First-principles data

orthorhombic Sb2Se3 (#62), tin substituting for antimony, Wyckoff 4c, CN = 5 (Se), d_avg = 2.84 Å by DD-RSH-CAM (remark: this method missed its lab check) => highest stable charge state 1 e, lowest stable net charge -1 e
reaction OH* → H* + O* on Al/Rh-terminated RhAl(110) precovered with 5.9 Al(CH3) per nm², periodic surface cell of 1.01 square nanometres by harmonic transition-state theory on r2SCAN+rVV10//rev-vdW-DF2 (remark: the same calculation in rev-vdW-DF2 missed its lab check on clean surfaces' barriers; an adsorbed state may be short-lived; the layer rearranges into a higher form than its reference, and a lower one may exist; only an estimate, as no saddle converged) => log10(k_rev/s⁻¹) at 300 °C, per site at unit coverages 9.7
decomposition of Mo(PF3)3* to Mo(PF3)2* + PF3* on the Si-terminated (10-11) facet of hexagonal-phase MoSi2 by RPBE//rev-vdW-DF2 => Ea from the adsorbed reactant 1.56 eV
the reaction SiH3Cl* → SiH3* + Cl* on Si-terminated TaSi2(10-12) precovered with 7.9 Br per nm², 1.53 nm² cell by harmonic transition-state theory on RPBE//rev-vdW-DF2 (remark: the surface itself rearranges; an adsorbed state may be short-lived; the layer has a lower arrangement that the search missed; the layer rearranges into a higher form than its reference, and a lower one may exist; may include a further rebuilding of the surface; the reactant is unbound in this method, so this means little) => log10 k_fwd (s⁻¹) at 200 °C -19.5, log10 k_fwd (s⁻¹) at 300 °C -14.4, log10 k_fwd (s⁻¹) at 400 °C -10.9
low-cristobalite SiO2(101) (single-silanol coverage: 4.9 nm⁻²), band of the antisymmetric Si-C stretch of CH3 bonded to Si (mixed with the rock of CH3 bonded to Si; skeletal bend at Si bonded to two C, N and O; one mode per cell) at the reacting site after the step O-H* + SiMe3(NEt2) → O-SiMe2(NEt2)* + CH4, slab model with a cell area of 1.6 nm² by rev-vdW-DF2 (remark: such values missed their lab check in r2SCAN+rVV10; the product may have lower forms) => harmonic vibrational wavenumber ν̃ 787 cm-1
wurtzite GaN (P63mc), Be on Ga's site next to P on N's site, charge +1, C1 symmetry, local vibrational mode: the 3rd highest of 8, mainly a stretch of P-Be, in a phonon gap by PBEsol at r2SCAN's lattice (remark: its lab check passed, but had no case like this) => ω_harm 504 cm-1
amorphous Ga2O3, O atom (bonded to 3 Ga at 1.81 to 2.05 Å) (the higher in coupling of 2 such), defect-free, quenched sample 8 by HSE06 on r2SCAN geometries (remark: such values missed their lab check; a learned potential made the glass) => C_Q (e²qQ/h) of ¹⁷O 5.57 MHz
RuSi (#221), under [111] uniaxial compressive stress by r²SCAN (remark: past the first instability in r2SCAN) => relative volume change at 12% compressive strain -4.1 %, relative volume change at 14% compressive strain -5.0 %, relative volume change at 16% compressive strain -6.0 %, relative volume change at 18% compressive strain -7.0 %, relative volume change at 20% compressive strain -7.9 %, relative volume change at 22% compressive strain -8.8 %
HfO4Zr (#7), complex of tantalum substituting for hafnium and the oxygen self-interstitial, polar orthorhombic phase, Hf and Zr in alternate (001) planes, charge +1, on the O site with 2 Zr at 2.04 to 2.16 Å and 1 Hf at 2.13 Å, atom: O with 1 O at 1.45 Å, 2 Zr at 2.10 to 2.14 Å and 1 Hf at 2.70 Å, part of the defect by PBEsol ΔSCF on r2SCAN geometries (remark: such values missed their lab check) => O 1s XPS chemical shift vs. the mean of all oxygen sites in the defect-free crystal 2.31 eV
surface reaction NH3* + I* → NH2* + HI* on an Al/Cu-terminated η2-CuAl(001) slab in the b < c < a axis setting by harmonic transition-state theory on optB88-vdW//rev-vdW-DF2 (remark: the same calculation in rev-vdW-DF2 missed its lab check on barriers; a lower minimum lies just before the saddle) => lg(kf/s⁻¹) at 200 °C, site-normalised, unit coverages -4.9, lg(kf/s⁻¹) at 300 °C, site-normalised, unit coverages -1.6, lg(kf/s⁻¹) at 400 °C, site-normalised, unit coverages 0.8
amino-functionalized (001) facet of monoclinic-phase HfO2, carrying 3.8 NH2 bridges and 3.8 OH bridges per nm², surface Hf atom (bonded to 5 O and N, and to F of the adsorbate; 1.2 Å below the adsorbate-free surface's top heavy atom) beside reacted HF (split into F (on Hf) and H (on N)), coverage = 0.95/nm2 by r2SCAN ΔSCF on r2SCAN+rVV10 geometries (remark: its lab check passed, but had no case like this; the surface is metastable, as it has a lower form; its calibration, in a metal, may not carry over; other products may be lower; less sure for a transition metal in a compound) => Hf 4f7/2 binding energy (referenced to the vacuum level of the adsorbate-free surface, calibrated to one measured line) 20.88 eV
elementary step O3* + * → O2* + O* on Ni(111) by harmonic transition-state theory on rev-vdW-DF2 (remark: this method missed its lab check on barriers; a stray imaginary mode, so a lower structure may lie near; it probably has a faster way to split; no saddle, as the path falls straight to the products; further bonds break past the saddle) => log10 k_fwd (s⁻¹) at 200 °C 12.2, log10 k_fwd (s⁻¹) at 300 °C 12.2, log10 k_fwd (s⁻¹) at 400 °C 12.2
CH3CHO on the (100) surface of iridium by rev-vdW-DF2 (remark: this method missed its lab check; some starts fell apart, so it may be short-lived) => E_ads (negative if bound) -1.17 eV, formation energy w.r.t. CH4(g) + H2O(g) + H2(g) 1.38 eV
Al3Ni (#62), cementite-type structure, axes c < a < b, in shear on (010) along [001], other stresses relaxed by r²SCAN => length of the most stretched Al–Al bond at 15.8% shear strain 3.270 Å, length of the most stretched Al–Al bond at 17.5% shear strain 3.346 Å, length of the most stretched Al–Al bond at 21% shear strain 3.534 Å
H_i close to the Si(001)–HfO2 boundary, 0.7 Å into the amorphous HfO2 from interface 1, the upper (001) face of Si against HfO2, bonded to 1 O at charge +1, bonded to 1 Hf + 1 Si at charge -1 by TASK (remark: one site in one model; its rebonding leaves an atom further out short of a bond; its depth differs with its charge; the same calculation in HSE06 missed its lab check) => effective correlation energy U_eff at charge state 0 -2.43 eV
amorphous InGaZnO4 of low density (5.24 g/cm³), Zn atom (bonded to 4 O; 3.59 Å from the defect) at an O vacancy holding one H (charge -1; as H on metal; the missing O was bonded to 2 In and 1 Zn; nearest metals In at 1.5 Å, In at 1.8 Å, Zn at 2.1 Å, Ga at 3.3 Å and Zn at 3.5 Å) by HSE06 on r2SCAN geometries (remark: such values missed their lab check; a learned potential made the glass; it may ionize in a larger cell; metals trap two of the electrons, and in HSE06 such forms are almost never as stable as charge +1) => nuclear quadrupole coupling constant C_Q of ⁶⁷Zn 24.4 MHz
Si2Zr (#63), interstitial phosphorus (P_i) diffusion, in its stable configuration P displaces Si and occupies its site, along [100], where diffusion is fastest, PH3 and H2 partial pressures of 1 bar each, dilute limit assumed, compound formation neglected by r2SCAN + harmonic transition-state theory (remark: not checked against measurements; one saddle of the network is mostly a move of host atoms, with an assumed prefactor; a lower path may have been missed) => log10 permeability in atoms/(m·s) at 100 °C -30.7, log10 permeability in atoms/(m·s) at 400 °C -6.8, log10 permeability in atoms/(m·s) at 800 °C 4.4
amorphous In-Ga-Zn oxide (In:Ga:Zn = 10:1:1), O atom (bonded to 3 In and 1 Ga; 3.84 Å from the defect) at interstitial H (charge -1; as a hydroxyl; nearest metals In at 2.7 Å, In at 2.8 Å, In at 2.8 Å, In at 3.0 Å and In at 3.0 Å) by r²SCAN (remark: such values missed their lab check; a learned potential made the glass; metals trap two of the electrons, and in HSE06 such forms are almost never as stable as charge +1; includes a lasting rearrangement of the glass) => C_Q (e²qQ/h) of ¹⁷O 3.00 MHz, asymmetry ηQ of the quadrupole coupling tensor 0.17
a-InZnO (In:Zn = 5:1), O atom (bonded to 4 In; 3.56 Å from the defect) at an O vacancy holding one H (charge -1; as H on metal; the missing O was bonded to 3 In; nearest metals In at 1.8 Å, In at 2.1 Å, In at 2.4 Å, In at 3.4 Å and In at 3.6 Å) by r²SCAN (remark: not checked against measurements; a learned potential made the glass; it may ionize in a larger cell; metals trap two of the electrons, and in HSE06 such forms are almost never as stable as charge +1; without the cell's charged background, about 0.2 eV higher per unit of positive charge; with the core hole its sign may differ) => initial-state contribution to the O 1s binding energy shift from the average over O atoms in the defect-free film 0.02 eV, change in the atom's initial-state O 1s binding energy on introducing the defect -0.09 eV
V single atom on defective free-standing 1H-MoSe2 monolayer with a seven-atom vacancy (1 Mo + its 6 Se neighbours) by HSE06+rVV10 on r2SCAN+rVV10 geometries (remark: not checked against measurements; the top is a crossing of two electronic states; the empty opening is metastable; a trap on the path costs more to leave; leaving the opening costs more) => through-sheet diffusion barrier from where the atom lands 0.08 eV
reaction AlH2(N(CH3)3)* → AlH(N(CH3)3)* + H* on Al-terminated D023-ZrAl3(110) by optB88-vdW//rev-vdW-DF2 (remark: this method puts whole depositions too far uphill) => energy of reaction with all species adsorbed separately 0.18 eV
m-O2Zr, nitrogen substituting for oxygen, 4-fold Zr-coordinated O site, mean distance 2.21 Å, total magnetic moment 1 μB for q = 0 and 0 μB for q = -1, metastable configuration for q = 0 by r2SCAN + one-dimensional multiphonon theory with HSE06 coupling (remark: one charge is never the lowest (negative U); the host also self-traps holes; from an extrapolated curve; other routes probably dominate; such values missed their lab check badly, and real capture can be far faster) => direct multiphonon-emission cross section for valence-band hole capture at 300 K, q = -1 1.7e-15 cm²
a (110) superlattice of perovskite CaTiO3 and CaZrO3, 1 and 1 cation planes in turn, stress-free, space group P21/c, pseudocubic axes a ≤ b by r2SCAN+rVV10 (remark: not checked against measurements) => cell parameter a 3.893 Å, lattice parameter b 3.897 Å, length of lattice vector c 3.976 Å, volume per f.u. 60.28 Å³, average cation–anion–cation bond angle between linked octahedra 148.1 °, maximum absolute deviation of the lattice angles α, β, γ from 90° 1.6 °
hybrid organosilica glass (SiCOH) with CH2 substituted for one in four bridging oxygens (simulation cell Si32C16O48H32), reaction Si-O + H2S → Si-SH + H-O of one molecule with one Si-O bond, single typical site: bond length 1.63 Å, Si under attack with 4 O neighbors, departing O with 2 Si neighbors and a bond angle of 144° by r2SCAN+rVV10 (remark: barely checked against measurements; the glass is a bond-switching model; probably about 0.2 eV too low, to judge by coupled cluster on molecules) => transition-state energy relative to the gas-phase molecule and pristine glass 2.20 eV, activation energy relative to the molecule's lowest-energy state next to the bond 2.67 eV